CdSnGeZnO$_4$ in Pm was studied in LDA (remark: doubtful), where its mean electronic relative permittivity equals 9.047 and its long-wavelength refractive index (mean over directions) equals 3.008.
SrOF in C2/m was studied in LDA, where its mean electronic relative permittivity equals 2.679 and its long-wavelength refractive index (mean over directions) equals 1.637.
Zn$_6$S$_5$Te in Cm was studied in PBEsol (remark: doubtful), where its mean electronic relative permittivity equals 6.681 and its long-wavelength refractive index (mean over directions) equals 2.585.
Cs$_2$Pt$_3$Se$_4$ in Fmmm was studied in PBEsol, where its mean electronic relative permittivity equals 7.127 and its long-wavelength refractive index (mean over directions) equals 2.670.
Experimentally, unstrained ZnSe (F-43m) has an electronic permittivity of 6 and a refractive index of 2.4 (infrared). ZnSe (uniaxial [001] strain of +1.5%) was studied in PBEsol (remark: doubtful), where its mean electronic relative permittivity equals 7.454 and its long-wavelength refractive index (mean over directions) equals 2.730.
Ba$_3$Sr$_3$As$_2$PBr$_3$ in Cm was studied in GAM, where its mean electronic relative permittivity equals 5.751 and its long-wavelength refractive index (mean over directions) equals 2.398.
Within PBEsol, Mg$_2$Cd$_2$ZnTe$_5$ in R3m (under +3.38% shear between [0001] and [1-100]) (remark: doubtful) is found to have a mean electronic relative permittivity of 7.507 and a long-wavelength refractive index (mean over directions) of 2.740.
Sr$_2$CaI$_6$ in P-62m was studied in r2SCAN+D3(BJ)-ATM, where its mean electronic relative permittivity equals 4.403, its long-wavelength refractive index (mean over directions) equals 2.098 and its birefringence (extraordinary less ordinary index) equals -0.032.
Within r2SCAN, Cs$_2$TaOCl$_5$ in I4mm is found to have a mean electronic relative permittivity of 2.736, a long-wavelength refractive index (mean over directions) of 1.654 and a birefringence (extraordinary less ordinary index) of -0.046.
CdHgZn$_2$S$_4$ in I-42m (in the MgHgZn$_2$S$_4$ lattice) was studied in PBEsol (remark: doubtful), where its mean electronic relative permittivity equals 7.096 and its long-wavelength refractive index (mean over directions) equals 2.664.
When ZnSiO3 (amorphous) is measured, the refractive index is 1.65 (at 589 nm). Within r2SCAN+D3(BJ)-ATM, ZnSiO$_3$ ilmenite is found to have a mean electronic relative permittivity of 3.539, a long-wavelength refractive index (mean over directions) of 1.881 and a birefringence (extraordinary less ordinary index) of 0.025.
Be$_3$SO$_2$ in Cmc2$_1$ was studied in PBEsol, where its mean electronic relative permittivity equals 4.389 and its long-wavelength refractive index (mean over directions) equals 2.095.
Measurements on BaSnO3 (Pm-3m) find an electronic permittivity of 3.3 (single crystal, 298 K, flux-grown). Measurements on BaSnO3 (cubic perovskite, Pm-3m) find a refractive index of 2.09 (single crystal, at 600 nm). BaSnO$_3$ in Pnma was studied in r2SCAN+D3(BJ)-ATM, where its mean electronic relative permittivity equals 3.432 and its long-wavelength refractive index (mean over directions) equals 1.853.
Within PBEsol, ZnC$_4$H$_4$Se$_4$ in C2 is found to have a mean electronic relative permittivity of 4.522 and a long-wavelength refractive index (mean over directions) of 2.127.
Within PBEsol, Ca2Y2AgAuTe6 in Amm2 (+2% biaxial strain in the (001) plane, other dimensions held) (remark: doubtful) is found to have a mean electronic relative permittivity of 10.87 and a long-wavelength refractive index (mean over directions) of 3.296.
Within r2SCAN+D3(BJ), Mg$_2$In$_2$O$_5$ in R3m (uniaxial [0001] strain of +3%) is found to have a mean electronic relative permittivity of 3.661, a long-wavelength refractive index (mean over directions) of 1.913 and a birefringence (extraordinary less ordinary index) of -0.050.
Be$_3$Zn$_2$SeTe$_4$ in R3m (uniaxial [11-20] strain of -0.75%) was studied in PBEsol (remark: doubtful), where its mean electronic relative permittivity equals 7.846 and its long-wavelength refractive index (mean over directions) equals 2.801.
Within LDA, Rb$_2$SrOsO$_6$ in Fm-3m (remark: doubtful) is found to have a mean electronic relative permittivity of 4.372 and a long-wavelength refractive index (mean over directions) of 2.091.
Within EV93, In$_3$Al$_2$P$_2$As$_3$ in R3m (remark: doubtful) is found to have a mean electronic relative permittivity of 9.586 and a long-wavelength refractive index (mean over directions) of 3.096.
Within r2SCAN, Au$_2$CuPS$_4$ in I-4 (remark: doubtful) is found to have a mean electronic relative permittivity of 10.75 and a long-wavelength refractive index (mean over directions) of 3.279.
Within PBEsol, NaIn$_2$GaF$_6$ in Fm-3m is found to have a mean electronic relative permittivity of 3.460, a long-wavelength refractive index (mean over directions) of 1.860 and a birefringence (extraordinary less ordinary index) of 0.000.
CsMg2Cd2P3 in R-3m was studied in PBEsol (remark: doubtful), where its mean electronic relative permittivity equals 9.149 and its long-wavelength refractive index (mean over directions) equals 3.025.
Within r2SCAN, Hf$_3$GeO$_8$ in I-42m is found to have a mean electronic relative permittivity of 4.521, a long-wavelength refractive index (mean over directions) of 2.126 and a birefringence (extraordinary less ordinary index) of -0.078.
InB$_4$PAs$_4$ in I-4 was studied in EV93, where its mean electronic relative permittivity equals 11.45 and its long-wavelength refractive index (mean over directions) equals 3.383.
ordered Mg$_{0.2}$Zn$_{0.8}$Se in I-4 was studied in r2SCAN+D4, where its mean electronic relative permittivity equals 5.881, its long-wavelength refractive index (mean over directions) equals 2.425 and its birefringence (extraordinary less ordinary index) equals -0.001.
Cd2Pb2SSe2Te in Amm2 was studied in PBEsol (remark: doubtful), where its mean electronic relative permittivity equals 8.559 and its long-wavelength refractive index (mean over directions) equals 2.926.
Within PBEsol, Sr3CaO4 in Pm-3m is found to have a mean electronic relative permittivity of 3.876, a long-wavelength refractive index (mean over directions) of 1.969 and a birefringence (extraordinary less ordinary index) of 0.000.
Cs$_4$RbCuO$_2$Se in P4/mmm was studied in r2SCAN+D4 (remark: doubtful), where its mean electronic relative permittivity equals 3.343 and its long-wavelength refractive index (mean over directions) equals 1.828.
Pb$_2$HfOS$_3$ in Immm was studied in PBEsol (remark: doubtful), where its mean electronic relative permittivity equals 12.14 and its long-wavelength refractive index (mean over directions) equals 3.484.
Within r2SCAN+D3(BJ)-ATM, Mg$_4$S$_3$O$_5$ in R3 is found to have a mean electronic relative permittivity of 4.174, a long-wavelength refractive index (mean over directions) of 2.043 and a birefringence (extraordinary less ordinary index) of 0.014.
KNaTeBr4Cl2 in C2 was studied in r2SCAN, where its mean electronic relative permittivity equals 3.216 and its long-wavelength refractive index (mean over directions) equals 1.794.
CaCdBr$_2$ in R-3m was studied in r2SCAN, where its mean electronic relative permittivity equals 3.816, its long-wavelength refractive index (mean over directions) equals 1.953 and its birefringence (extraordinary less ordinary index) equals -0.355.